HSE06+D3(BJ) run on ordered In0.5Al0.5N (P3m1) finished: calculated min. direct gap = 1.723 eV [lab value: In0.5Al0.5N (alloy, wurtzite, P63mc): optical gap 2.56 eV (film, sputtered on sapphire, degenerate n-type 10^20-10^21 cm-3, Burstein-Moss shifted)]
PBEsol run on Al2GaAsSb2 (Imm2) finished: formation energy per atom = -0.2 eV/atom